{"compound": "Cr3NbN4", "space_group": "No. 123", "system": "on the lattice of Ti3NbN4", "method": "PBEsol", "electronic DOS in a window of about ±0.2 eV centered on the Fermi energy [states/eV per atom]": 0.673, "DOS spin polarization near E_F [%]": 41.01, "maximum local spin moment [Bohr magnetons]": 2.372}
{"compound": "SrLa", "space_group": "No. 221", "method": "AM05", "electronic DOS in a window of about ±0.2 eV centered on the Fermi energy [states/eV per atom]": 1.657, "Fermi-surface average of v_F [10⁵ m/s]": 2.712, "E − E(Cmmm) [meV/atom]": 57.16}
{"compound": "SrMoO3", "space_group": "No. 221", "system": "at 20 GPa", "method": "PBE", "electronic DOS in a window of about ±0.2 eV centered on the Fermi energy [states/eV per atom]": 0.329}
{"compound": "PtNiTe2", "space_group": "No. 160", "method": "LDA", "electronic DOS in a window of about ±0.2 eV centered on the Fermi energy [states/eV per atom]": 0.501, "Fermi-surface average of v_F [10⁵ m/s]": 7.031}
{"compound": "NbTa5", "space_group": "Cmmm", "system": "on the lattice of NbMo5", "method": "LDA", "electronic DOS in a window of about ±0.2 eV centered on the Fermi energy [states/eV per atom]": 1.136}
{"compound": "AuCuNiSn", "space_group": "No. 216", "method": "r2SCAN+rVV10", "electronic DOS in a window of about ±0.2 eV centered on the Fermi energy [states/eV per atom]": 0.436, "Fermi-surface average of v_F [10⁵ m/s]": 7.577}
{"compound": "FeCo2Ni", "space_group": "No. 65", "system": "-1.5% biaxial strain in the (001) plane, other dimensions held", "method": "LDA", "electronic DOS in a window of about ±0.2 eV centered on the Fermi energy [states/eV per atom]": 0.919, "Fermi-surface average of v_F [10⁵ m/s]": 2.972, "DOS spin polarization near E_F [%]": -68.28, "maximum local spin moment [Bohr magnetons]": 2.651}
{"compound": "Ni3Sn2Bi2", "space_group": "No. 12", "method": "r2SCAN", "remark": "doubtful: the k-mesh, or the interpolation on it, may be too coarse", "electronic DOS in a window of about ±0.2 eV centered on the Fermi energy [states/eV per atom]": 0.425}
{"compound": "TiVO4", "space_group": "I-4m2", "system": "+3.6% biaxial strain in the (001) plane, other dimensions held", "method": "PW91", "electronic DOS in a window of about ±0.2 eV centered on the Fermi energy [states/eV per atom]": 0.589, "DOS spin polarization near E_F [%]": 99.54, "maximum local spin moment [Bohr magnetons]": 1.029}
{"compound": "Co5Ag2Cu", "space_group": "No. 156", "system": "-1.5% biaxial strain in the (0001) plane", "method": "PBEsol", "electronic DOS in a window of about ±0.2 eV centered on the Fermi energy [states/eV per atom]": 0.804, "DOS spin polarization near E_F [%]": -59.69, "maximum local spin moment [Bohr magnetons]": 1.638, "strain-induced change in total energy [meV/atom]": 7.399, "average in-plane stress (σ_xx + σ_yy)/2 (tensile > 0) [GPa]": -6.605}
{"compound": "Ta2Nb2WB5", "space_group": "R-3m", "method": "PBE", "electronic DOS in a window of about ±0.2 eV centered on the Fermi energy [states/eV per atom]": 0.258}
{"compound": "BVSi2", "space_group": "No. 160", "method": "revTPSS", "electronic DOS in a window of about ±0.2 eV centered on the Fermi energy [states/eV per atom]": 0.445, "Fermi-surface average of v_F [10⁵ m/s]": 4.714}
{"compound": "NbCr2Si6", "space_group": "No. 21", "system": "-1% biaxial strain in the (001) plane", "method": "PBEsol", "electronic DOS in a window of about ±0.2 eV centered on the Fermi energy [states/eV per atom]": 0.450, "strain-induced change in total energy [meV/atom]": 3.486, "average in-plane stress (σ_xx + σ_yy)/2 (tensile > 0) [GPa]": -4.435}
{"compound": "Ta3WMo2", "space_group": "No. 38", "system": "-2.25% uniaxial strain along [010]", "method": "PBEsol", "electronic DOS in a window of about ±0.2 eV centered on the Fermi energy [states/eV per atom]": 0.667, "strain-induced change in total energy [meV/atom]": 5.588, "uniaxial stress (tension positive) [GPa]": -4.426}
{"compound": "Ir4SiGe3", "space_group": "No. 6", "method": "PBEsol", "electronic DOS in a window of about ±0.2 eV centered on the Fermi energy [states/eV per atom]": 0.529}
{"compound": "SnMoS4", "space_group": "No. 156", "system": "at 4 GPa", "method": "rev-vdW-DF2", "electronic DOS in a window of about ±0.2 eV centered on the Fermi energy [states/eV per atom]": 0.203}
{"compound": "NiTi2", "space_group": "No. 225", "system": "on the lattice of NiCu2", "method": "PBEsol", "electronic DOS in a window of about ±0.2 eV centered on the Fermi energy [states/eV per atom]": 1.488, "Fermi-surface average of v_F [10⁵ m/s]": 2.603, "maximum local spin moment [Bohr magnetons]": 0.000}
{"compound": "AuPdSn2", "space_group": "P-3m1", "system": "on the lattice of AuInSn2", "method": "r2SCAN+rVV10", "electronic DOS in a window of about ±0.2 eV centered on the Fermi energy [states/eV per atom]": 0.423, "Fermi-surface average of v_F [10⁵ m/s]": 8.602}
{"compound": "Cu2Te", "space_group": "No. 141", "method": "revPBE+D3", "remark": "doubtful", "electronic DOS in a window of about ±0.2 eV centered on the Fermi energy [states/eV per atom]": 0.022}
{"compound": "Ta3W2C5", "space_group": "No. 166", "system": "at 6 GPa", "method": "PBEsol", "remark": "doubtful", "electronic DOS in a window of about ±0.2 eV centered on the Fermi energy [states/eV per atom]": 0.319}
{"compound": "Ru5Ni", "space_group": "No. 187", "system": "on the lattice of Ru5Rh", "method": "PBEsol", "electronic DOS in a window of about ±0.2 eV centered on the Fermi energy [states/eV per atom]": 1.016}
{"compound": "CrMnO4", "space_group": "No. 65", "method": "r2SCAN", "electronic DOS in a window of about ±0.2 eV centered on the Fermi energy [states/eV per atom]": 0.204, "DOS spin polarization near E_F [%]": -98.27, "maximum local spin moment [Bohr magnetons]": 2.620}
{"compound": "LuNiFeO4", "space_group": "R3m", "system": "+3.6% biaxial strain in the (0001) plane", "method": "r2SCAN", "electronic DOS in a window of about ±0.2 eV centered on the Fermi energy [states/eV per atom]": 0.359, "DOS spin polarization near E_F [%]": -84.82, "maximum local spin moment [Bohr magnetons]": 4.071}
{"compound": "GaAl", "space_group": "No. 166", "method": "LDA", "electronic DOS in a window of about ±0.2 eV centered on the Fermi energy [states/eV per atom]": 0.392, "Fermi-surface average of v_F [10⁵ m/s]": 14.25}
{"compound": "WMo", "space_group": "Imma", "system": "started as Imma", "method": "revPBE", "electronic DOS in a window of about ±0.2 eV centered on the Fermi energy [states/eV per atom]": 0.521, "Fermi-surface average of v_F [10⁵ m/s]": 7.525}
{"compound": "Ag2Cd", "space_group": "No. 139", "method": "PBEsol", "electronic DOS in a window of about ±0.2 eV centered on the Fermi energy [states/eV per atom]": 0.269}
{"compound": "ZrTiVN3", "space_group": "P3m1", "system": "+1.6% uniaxial strain along [1-100], other dimensions held", "method": "PBE", "electronic DOS in a window of about ±0.2 eV centered on the Fermi energy [states/eV per atom]": 0.537}
{"compound": "BaInSb", "space_group": "No. 109", "system": "on the lattice of BaInAs", "method": "PBE", "electronic DOS in a window of about ±0.2 eV centered on the Fermi energy [states/eV per atom]": 0.318}
{"compound": "TaNbP2", "space_group": "No. 187", "system": "+2.25% biaxial strain in the (0001) plane", "method": "PBEsol", "remark": "doubtful", "electronic DOS in a window of about ±0.2 eV centered on the Fermi energy [states/eV per atom]": 0.214}
{"compound": "NiAs-type PtSb", "space_group": "P63/mmc", "method": "SCAN", "electronic DOS in a window of about ±0.2 eV centered on the Fermi energy [states/eV per atom]": 0.402, "Fermi-surface average of v_F [10⁵ m/s]": 8.070}
{"compound": "Co2HfSi2", "space_group": "No. 139", "system": "+2.4% biaxial strain in the (001) plane, other dimensions held", "method": "PBEsol", "electronic DOS in a window of about ±0.2 eV centered on the Fermi energy [states/eV per atom]": 0.612, "average in-plane stress (σ_xx + σ_yy)/2 (tensile > 0) [GPa]": 9.763}
{"compound": "RuNiBi2", "space_group": "P-3m1", "system": "+0.8% biaxial strain in the (0001) plane", "method": "vdW-DF2", "electronic DOS in a window of about ±0.2 eV centered on the Fermi energy [states/eV per atom]": 0.935, "strain-induced change in total energy [meV/atom]": 1.033, "average in-plane stress (σ_xx + σ_yy)/2 (tensile > 0) [GPa]": 0.782}